Simulation summary

monoclinic HfO2 in P21/c, complex of N substituting for O and N substituting for O (NO–NO), charge -1, spin 1/2, on the O site with 4 Hf at a mean 2.20 Å and the O site with 4 Hf at a mean 2.20 Å, about Ci symmetry, nucleus: Hf with 6 O at 2.04 to 2.26 Å and 1 N at 2.17 Å, 2.17 Å from the atom with the most spin, mean of 2 alike by DD-PBE0 on HSE06 geometries (remark: this charge is never the stable one; the isotropic part lacks core polarization) → isotropic hyperfine coupling constant of ¹⁷⁷Hf 11.6 MHz, ¹⁷⁷Hf dipolar HFC A_dip (A∥ = A_iso + 2A_dip) 2.20 MHz
HfZrO4 in Pc, F on O's site next to a vacancy of O, polar orthorhombic phase, Hf and Zr in alternate (001) planes, charge 0, spin 1/2, on the O site with 2 Hf and 1 Zr at a mean 2.11 Å and the O site with 2 Hf and 2 Zr at a mean 2.19 Å, about C1 symmetry, nucleus: Hf with 5 O at 2.09 to 2.22 Å and 1 F at 2.19 Å, 3.21 Å from the atom with the most spin by r2SCAN on HSE06 geometries (remark: hardly checked against measurements for such a metal; the orbital term is left out, and may be large; the isotropic part lacks core polarization) → isotropic hyperfine coupling constant of ¹⁷⁷Hf -22.3 MHz, ¹⁷⁷Hf dipolar HFC A_dip (A∥ = A_iso + 2A_dip) 4.76 MHz
zircon-type HfSiO4, missing Si atom (VSi), charge -1, spin 1/2, about C1 symmetry, nucleus: Hf with 8 O at 1.97 to 2.40 Å, 3.2 Å from the atom with the most spin by PBEsol on HSE06 geometries (remark: the isotropic part lacks core polarization) → isotropic hyperfine coupling constant of ¹⁷⁷Hf -5.51 MHz, ¹⁷⁷Hf dipolar HFC A_dip (A∥ = A_iso + 2A_dip) -0.21 MHz